Calculated properties

r²SCAN+rVV10 predicts that a top Al atom (originally bonded to 3 F and 3 O) carrying 2 PMe3 on fluorinated alpha-Al₂O₃(0001), 10.2 F/nm² (rebuilt surface, 1.37 nm² simulation cell) (remark: a state may be metastable; the surface has many rebuilt forms, and lower ones may exist) has an Al atom outward displacement of 0.97 Å.